Computed values

| Compound | Symmetry | Case | Functional | Remark | V/N [Å³ per atom] |
|---|---|---|---|---|---|
| NaRuF6 | R-3, no. 148 | (0001) biaxial strain, ε = -1% | HSE06 | doubtful: it relaxed to a cell whose proportions differ from the given one's by over 8% | 17 |
| CaAgSeI | R-3m, no. 166 | - | HSE06+D3 | - | 30 |
| ordered In0.75Al0.25As | Pm, no. 6 | - | PBEsol | - | 27 |
| InGa4PAs4 | R3m, no. 160 | (0001) biaxial strain, ε = -0.75% | PBEsol | - | 23 |
| HfPt2Au | I4/mmm, no. 139 | - | PET-OMAD-S (machine-learned potential) | - | 16 |
| WAs | P4/nmm, no. 129 | - | LDA | - | 15 |
| Sc4HfTiIr6 | C2/m, no. 12 | (100) biaxial strain, ε = -1% | HSE06 | - | 16 |
| K4Na2PBi | P-6m2, no. 187 | - | WC | - | 34 |
| VSTe | R-3m, no. 166 | - | rVV10 | - | 23 |
| CaHf2Ir2 | I4/mmm | - | PBEsol | - | 22 |
| Mg2GaSi | Amm2 | - | TM | doubtful: the cell isn't fully relaxed | 19 |
| Be2Ge2P3Sb | C2, no. 5 | - | PBEsol+SOC | - | 19 |